{"formula": "beta-Si3N4", "sg": "P6_3/m, hexagonal", "case": "C_N center, 2c site of nitrogen (threefold axis), +1 charge state, off-site relaxed C, no scattering by free carriers, 1·10²⁰ defects per cm³", "xc": "PBEsol (partly with r²SCAN force constants) + T-matrix and Boltzmann transport", "remark": "the same calculation in r2SCAN missed its lab check on dopants that give free carriers; this method makes the pure crystal's conductivity far too high", "average mass-only phonon-defect scattering rate at 2 THz [ns⁻¹]": 0.00077, "average mass-only phonon-defect scattering rate at 3 THz [ns⁻¹]": 0.0047, "average mass-only phonon-defect scattering rate at 4 THz [ns⁻¹]": 0.0097, "average mass-only phonon-defect scattering rate at 6 THz [ns⁻¹]": 0.071, "average mass-only phonon-defect scattering rate at 8 THz [ns⁻¹]": 0.39, "average mass-only phonon-defect scattering rate at 12 THz [ns⁻¹]": 3.9}
{"formula": "GaP", "case": "Ru_Ga center, charge state +1, free-carrier scattering neglected, defect concentration 1 × 10²⁰ cm⁻³", "xc": "PBEsol (partly with r²SCAN force constants) + T-matrix and Boltzmann transport", "remark": "the same calculation in r2SCAN missed its lab check on dopants that give free carriers; from a small supercell, whose images affect the defect strongly", "average mass-only phonon-defect scattering rate at 0.5 THz [ns⁻¹]": 0.0023, "average mass-only phonon-defect scattering rate at 1 THz [ns⁻¹]": 0.046, "average mass-only phonon-defect scattering rate at 1.5 THz [ns⁻¹]": 0.36, "average mass-only phonon-defect scattering rate at 2 THz [ns⁻¹]": 2.9, "average mass-only phonon-defect scattering rate at 3 THz [ns⁻¹]": 14}
{"formula": "3C-SiC", "case": "Li_Si center, 1 × 10^20 defects per cm^3, each with charge -1 and 2 unpaired electrons, no phonon scattering by free carriers", "xc": "HSE06 (partly with r²SCAN force constants) + T-matrix and Boltzmann transport", "remark": "the same calculation in r2SCAN missed its lab check on dopants that give free carriers; leaves out scattering by the defect's spin or reorientation; rough, as its electronic state depends on the k-points", "average mass-only phonon-defect scattering rate at 2 THz [ns⁻¹]": 0.036, "average mass-only phonon-defect scattering rate at 3 THz [ns⁻¹]": 0.18, "average mass-only phonon-defect scattering rate at 4 THz [ns⁻¹]": 0.58, "average mass-only phonon-defect scattering rate at 6 THz [ns⁻¹]": 2.9, "average mass-only phonon-defect scattering rate at 8 THz [ns⁻¹]": 11, "average mass-only phonon-defect scattering rate at 12 THz [ns⁻¹]": 72}
{"formula": "rutile SnO2", "sg": "P4_2/mnm, tetragonal", "case": "As_O center, q = +3, As relaxed off-site to a vacancy–interstitial-like geometry, no electron–phonon scattering, defect density 1e20 cm⁻³", "xc": "HSE06 (partly with r²SCAN force constants) + T-matrix and Boltzmann transport", "remark": "the same calculation in r2SCAN missed its lab check on dopants that give free carriers", "average mass-only phonon-defect scattering rate at 1.5 THz [ns⁻¹]": 0.21, "average mass-only phonon-defect scattering rate at 2 THz [ns⁻¹]": 0.77, "average mass-only phonon-defect scattering rate at 3 THz [ns⁻¹]": 13, "average mass-only phonon-defect scattering rate at 4 THz [ns⁻¹]": 15, "average mass-only phonon-defect scattering rate at 6 THz [ns⁻¹]": 24, "average mass-only phonon-defect scattering rate at 8 THz [ns⁻¹]": 25}